Simulation summary

1. Ba3Al6Si2O16 (C2): hybrid DFT (HSE06) calculated VBM–CBM gap 6.03 eV
2. LiO3 (lithium oxide) (Imm2): DFT (r2SCAN) wavenumber of the softest optical phonon 169 cm⁻¹
3. Cs3MoO4 (Pnma): r2SCAN+U theoretical density 4.71 g/cm3, ΔE vs. competing phases 37 meV/atom
4. OsSb2 (osmium antimonide) (Pnnm): DFT (r2SCAN) lattice contribution to the thermal conductivity along a at room temperature (Boltzmann transport, r2SCAN functional) 25.03 W/m-K, κph(300 K) parallel to b from the Peierls–Boltzmann equation at the r²SCAN level 26.89 W/m-K, lattice thermal conductivity along [001] at room temperature obtained by solving the BTE with r2SCAN force constants 24.55 W/m-K, phonon mean free path at which the normalized cumulative κL reaches 0.5 (BTE with r2SCAN, T = 300 K) 62.7 nm, r2SCAN-BTE orientationally averaged lattice thermal conductivity at room temperature in the isotopically pure limit 26.38 W/m-K, four-phonon contribution to the total scattering rate of heat-carrying phonons at room temperature (r2SCAN) 6 %